Calculated properties

| Formula | Space group | System | Theory | Work function [eV] |
|---|---|---|---|---|
| Ti2VC2(101) surface | C2/m, monoclinic | - | r2SCAN | 4.05 |
| LaSnH | Cmcm | (021) surface | r2SCAN | 4.06 |
| Ni2NbAl | Fm-3m | (211) surface, no spin | r2SCAN | 4.12 |
| Hf2Au(107) surface | I4/mmm, tetragonal | - | r2SCAN | 3.97 |